compound, space group, case, theory, vibrational energy ħω of N in the fixed host (lowest of three modes) [meV], vibrational energy ħω of N in the fixed host (middle of three modes) [meV], vibrational energy ħω of N in the fixed host (highest of three modes) [meV]
Al3Sc (scandium trialuminide), "Pm-3m, no. 221", "N interstitial, most stable site, N next to 4 Al and 2 Sc", r²SCAN, 53, 53, 66